Calculated properties

InAlPSb (P222_1) | r²SCAN (remark: without LO-TO splitting) | maximum zone-center phonon frequency (no LO-TO splitting): 369 cm-1
SrCaNCl (P6_3mc) | r2SCAN+D4 | effective mass of electrons: 0.71 m0
Ag2CdSnBr6 (R3) | PET-MAD-S 1.6 (machine-learned potential) (remark: without LO-TO splitting) | maximum zone-center phonon frequency (no LO-TO splitting): 154 cm-1
rutile SnO2, uniaxial [110] strain of -4.5% | r²SCAN | strain energy Es: 31.21 meV per atom | uniaxial stress σ (positive in tension): -18.32 GPa
AgCuAl2 (Cm) | GGA-PBEsol | K0: 111 GPa
Ba4ZnAl (P4/mmm) | LDA | heat of formation: -0.13 eV atom⁻¹
BaAgAl2 (R-3m) | HSE | calculated E_gap: 0.00 eV
HfZr2Ti3Nb3Pd3 (Cmm2) | r2SCAN+rVV10 | N(E) within ~0.4 eV of EF: 0.907 states/eV per atom | ΔH_mix relative to HfTiNbPd (P4mm) and ZrTiNbPd (P4mm): 0.467 meV per atom
Sr2SH2 (P-3m1) | HSE | D_calc: 3.289 g cm⁻³ | avg. NN distance rNN: 2.610 angstrom | lattice parameter a: 4.213 angstrom | c: 6.873 angstrom | ⟨dNN⟩ (Sr site, 4-fold coordination): 2.567 angstrom
Pb2Si3 (R-3m) | PET-OMAD-S (machine-learned potential) (remark: metallic, and in good metals electrons carry most of the heat; the lattice part leaves out scattering by electrons, so may be too high) | lowest zone-centre optic mode frequency (negative when imaginary): 22.86 cm-1 | isotropic average of the lattice thermal conductivity tensor at room temperature: 10.59 W/(m·K) | lattice thermal conductivity perpendicular to the c axis at room temperature: 12.75 W/(m·K) | phonon thermal conductivity along the c-axis at room temperature: 6.252 W/(m·K) | orientation-averaged phonon thermal conductivity at room temperature for isotopically pure material: 10.71 W/(m·K)
In5NP4 (Imm2) | r²SCAN | lowest zone-centre optic mode frequency (negative when imaginary): 55.16 cm-1
Sm2O2S (P-3m1) | LDA | net spin moment: 2.00 μB per atom
MgCd3Se4 (P-43m), keeping the MgCd3S4 lattice | LAK | calculated E_gap: 2.28 eV
Lu3ScB8 (P6/mmm) | HISS | K0: 194 GPa
SnGeO3 (R-3) | GW (G0W0@r2SCAN) | calculated minimum direct energy gap: 4.476 eV
D022 TaPt3 (I4/mmm) | HSE | calculated E_gap: 0.00 eV
PdNiO2 (R-3m) | HSE | N(E) within ~0.2 eV of EF: 0.451 states/eV per atom | Fermi-surface average of vF: 3.868 10⁵ m/s
Ag3PdAuSn (P1) | GGA-PBEsol | transverse acoustic velocity vT in polycrystalline form: 1.483 km/s | ΘD (elastic): 194.3 K
B2NAs (P-4m2), at 2.5 GPa | PET-MAD-S 1.6 (machine-learned potential) | atomic volume: 9.5 Å³ per atom
Ge2As2S5 (P-3m1) | r2SCAN+rVV10 (remark: without LO-TO splitting) | maximum zone-center phonon frequency (no LO-TO splitting): 314 cm-1
AsSeCl (P3m1) | rVV10 | atomic volume: 24.6 Å³ per atom
YGeS (P4/nmm) | rev-vdW-DF2 | N(E) within ~0.2 eV of EF: 0.338 states/eV per atom
AgNi2Cu3 (P6/mmm) | r2SCAN+rVV10 | N(E) within ~0.2 eV of EF: 0.569 states/eV per atom
MgGaN (P4/nmm) | r²SCAN | lattice parameter a: 3.175 angstrom | c: 7.446 angstrom | D_calc: 4.780 g cm⁻³ | avg. NN distance rNN: 1.949 angstrom | mean nearest-neighbour distance of N: 1.855 angstrom